Calculated properties

amorphous SiO2 surface with an OH density of 4.1 nm⁻², etch step (*O)2SiF2 + HF(g) + HF(g) → (*O)SiF3 + *OH + HF(g) (HF breaking the Si-O back bond, with a second HF as the proton's relay; once the site has reacted with 1 HF), at a site where one Si atom starts bonded to F at 1.57, F at 1.58, O at 1.59, O at 1.61 Å, 1.45 nm² cell | r2SCAN+rVV10 (remark: not checked against measurements; one patch of a glass that a learned potential made; one site of one small amorphous model; the surface is metastable, as it has a lower form) | co-adsorption energy of both molecules before reaction (negative if bound): -1.30 eV | reaction energy (from the separated reactants to the separated products): -0.69 eV | reaction energy (from the separated reactants to the adsorbed products, before desorption): -1.26 eV | desorption energy of the gaseous product: 0.57 eV